Relaxed structures from a DFT study of Ta on Ga's site in GaAs (F-43m)

They can include metastable forms, forms that only their symmetry keeps from distorting, and reference structures, such as a clean host or a free molecule. Many lattices were held, and may come from another functional. Learned potentials proposed many of the starting structures, and made any amorphous part.

A supercell with the defect (108 As, 107 Ga and 1 Ta atoms, charge +2), relaxed in r2SCAN:
216
Lattice="0 0 -17.0037 17.0042 0 0 0 -17.0043 0" pbc="T T T"
Ga 14.126 -14.126 -16.955
Ga 11.331 -11.331 -16.996
Ga 5.674 -5.674 -16.996
Ga 2.878 -2.878 -16.958
Ta 0.01 -0.009 -16.995
As 1.432 -15.565 -15.571
As 7.09 -15.586 -15.585
As 12.732 -15.585 -15.585
As 9.915 -12.75 -15.587
As 4.256 -12.748 -15.58
As 15.584 -12.732 -15.585
As 1.418 -9.914 -15.585
As 7.085 -9.919 -15.585
As 12.75 -9.915 -15.587
As 4.254 -7.088 -15.586
As 9.919 -7.085 -15.585
As 15.586 -7.09 -15.585
As 1.419 -4.271 -15.584
As 7.088 -4.254 -15.586
As 12.748 -4.256 -15.58
As 4.271 -1.419 -15.584
As 9.914 -1.418 -15.585
As 15.566 -1.432 -15.572
Ga 5.678 -14.171 -14.171
Ga 11.32 -14.156 -14.156
Ga 2.834 -11.327 -14.17
Ga 8.501 -11.333 -14.166
Ga 14.156 -11.32 -14.156
Ga 0.001 -8.502 -14.164
Ga 5.672 -8.504 -14.166
Ga 11.333 -8.501 -14.166
Ga 2.848 -5.684 -14.156
Ga 8.504 -5.672 -14.166
Ga 14.171 -5.678 -14.171
Ga 5.684 -2.848 -14.156
Ga 11.326 -2.834 -14.17
Ga 8.502 -0.001 -14.164
Ga 14.124 -16.954 -14.124
Ga 16.954 -14.123 -14.123
Ga 0.046 -2.878 -14.125
Ga 2.878 -0.046 -14.126
As 9.916 -15.587 -12.75
As 7.084 -12.753 -12.752
As 4.252 -9.92 -12.752
As 9.918 -9.918 -12.752
As 7.086 -7.086 -12.752
As 12.752 -7.084 -12.752
As 9.919 -4.252 -12.752
As 7.088 -1.418 -12.75
As 4.256 -15.58 -12.748
As 15.585 -15.585 -12.731
As 1.424 -12.748 -12.748
As 12.749 -12.75 -12.75
As 15.587 -9.916 -12.75
As 1.418 -7.088 -12.75
As 4.255 -4.255 -12.749
As 15.58 -4.256 -12.748
As 1.42 -1.419 -12.733
As 12.748 -1.424 -12.748
Ga 11.331 -16.997 -11.33
Ga 2.833 -14.172 -11.326
Ga 8.5 -14.168 -11.332
Ga 14.156 -14.156 -11.319
Ga 5.67 -11.335 -11.334
Ga 11.331 -11.332 -11.331
Ga 16.997 -11.331 -11.33
Ga 2.838 -8.504 -11.332
Ga 8.502 -8.502 -11.333
Ga 14.167 -8.501 -11.332
Ga 0.008 -5.674 -11.33
Ga 5.674 -5.674 -11.33
Ga 11.335 -5.67 -11.334
Ga 2.848 -2.848 -11.32
Ga 8.504 -2.838 -11.332
Ga 14.171 -2.833 -11.326
Ga 0.001 -0.001 -11.313
Ga 5.674 -0.008 -11.33
As 1.419 -15.586 -9.914
As 7.085 -15.587 -9.919
As 12.75 -15.587 -9.916
As 4.252 -12.753 -9.92
As 9.918 -12.752 -9.918
As 15.587 -12.75 -9.916
As 1.418 -9.919 -9.919
As 7.085 -9.919 -9.919
As 12.752 -9.918 -9.918
As 4.252 -7.086 -9.918
As 9.919 -7.085 -9.919
As 15.587 -7.085 -9.919
As 1.418 -4.254 -9.916
As 7.086 -4.252 -9.918
As 12.753 -4.252 -9.92
As 4.254 -1.418 -9.916
As 9.919 -1.418 -9.919
As 15.586 -1.419 -9.914
Ga 0 -14.166 -8.502
Ga 5.672 -14.167 -8.503
Ga 11.332 -14.167 -8.5
Ga 2.837 -11.333 -8.503
Ga 8.502 -11.334 -8.502
Ga 14.167 -11.332 -8.5
Ga 0.001 -8.503 -8.502
Ga 5.671 -8.502 -8.502
Ga 11.334 -8.502 -8.502
Ga 2.838 -5.672 -8.5
Ga 8.502 -5.671 -8.502
Ga 14.167 -5.672 -8.504
Ga 0.001 -2.839 -8.502
Ga 5.672 -2.838 -8.5
Ga 11.333 -2.837 -8.503
Ga 2.839 -0.001 -8.502
Ga 8.503 -0.001 -8.502
Ga 14.166 0 -8.502
As 4.254 -15.587 -7.088
As 9.919 -15.587 -7.085
As 15.585 -15.585 -7.09
As 1.417 -12.75 -7.089
As 7.086 -12.752 -7.087
As 12.752 -12.752 -7.085
As 4.252 -9.918 -7.086
As 9.918 -9.919 -7.086
As 15.587 -9.919 -7.085
As 1.418 -7.085 -7.085
As 7.085 -7.085 -7.085
As 12.752 -7.086 -7.086
As 4.252 -4.252 -7.085
As 9.918 -4.252 -7.086
As 15.587 -4.254 -7.088
As 1.418 -1.418 -7.09
As 7.085 -1.418 -7.085
As 12.75 -1.417 -7.089
Ga 5.674 -16.997 -5.673
Ga 2.848 -14.156 -5.684
Ga 8.504 -14.167 -5.672
Ga 14.17 -14.17 -5.678
Ga 0.008 -11.331 -5.673
Ga 5.673 -11.331 -5.673
Ga 11.334 -11.334 -5.67
Ga 2.837 -8.501 -5.671
Ga 8.502 -8.502 -5.67
Ga 14.167 -8.504 -5.672
Ga 5.67 -5.67 -5.669
Ga 11.331 -5.673 -5.673
Ga 16.997 -5.674 -5.674
Ga 2.834 -2.834 -5.678
Ga 8.501 -2.837 -5.671
Ga 14.156 -2.848 -5.684
Ga 0 0 -5.691
Ga 11.331 -0.008 -5.673
As 1.419 -15.584 -4.272
As 7.088 -15.587 -4.254
As 12.75 -15.58 -4.254
As 9.919 -12.752 -4.252
As 4.254 -12.749 -4.255
As 15.58 -12.75 -4.254
As 1.417 -9.915 -4.254
As 7.086 -9.918 -4.252
As 12.752 -9.919 -4.253
As 4.252 -7.084 -4.252
As 9.918 -7.086 -4.252
As 15.587 -7.088 -4.254
As 1.424 -4.256 -4.256
As 7.084 -4.252 -4.252
As 12.749 -4.254 -4.255
As 4.256 -1.424 -4.256
As 9.915 -1.417 -4.254
As 15.584 -1.419 -4.272
Ga 2.88 -16.955 -2.88
Ga 0.048 -14.126 -2.878
Ga 16.954 -2.881 -2.881
Ga 14.126 -0.048 -2.878
Ga 5.684 -14.156 -2.848
Ga 11.326 -14.17 -2.834
Ga 2.848 -11.32 -2.849
Ga 8.504 -11.332 -2.837
Ga 14.17 -11.326 -2.834
Ga 0 -8.502 -2.838
Ga 5.672 -8.501 -2.837
Ga 11.332 -8.504 -2.837
Ga 2.833 -5.678 -2.833
Ga 8.501 -5.672 -2.837
Ga 14.156 -5.685 -2.848
Ga 5.678 -2.833 -2.833
Ga 11.319 -2.848 -2.848
Ga 8.502 0 -2.838
As 4.272 -15.585 -1.419
As 9.914 -15.585 -1.419
As 15.585 -15.585 -1.419
As 7.088 -12.75 -1.417
As 1.419 -12.732 -1.42
As 12.75 -12.75 -1.425
As 4.254 -9.916 -1.417
As 9.919 -9.92 -1.417
As 15.585 -9.914 -1.419
As 1.419 -7.09 -1.418
As 7.085 -7.085 -1.417
As 12.75 -7.088 -1.417
As 4.256 -4.256 -1.424
As 9.916 -4.254 -1.417
As 15.585 -4.272 -1.419
As 1.433 -1.433 -1.439
As 7.09 -1.419 -1.418
As 12.732 -1.419 -1.42
Ga 8.502 -14.166 0
Ga 2.88 -14.124 -0.05
Ga 0 -11.313 0
Ga 5.674 -11.331 -0.007
Ga 2.839 -8.502 0.001
Ga 8.502 -8.503 0.001
Ga 14.166 -8.502 0
Ga 0.001 -5.691 0.001
Ga 11.331 -5.674 -0.007
Ga 14.124 -2.88 -0.05
Ga 8.502 -2.839 0.001
Ga 5.69 -0.001 0.001
Ga 11.313 0 0
